Simulation summary

Crystal & Space group & Method & Hf–neighbour distance averaged over the 12 closest atoms [Å] \\
\hline
HfTi3Si2Ge2 & Fmmm & PBEsol & 2.823 \\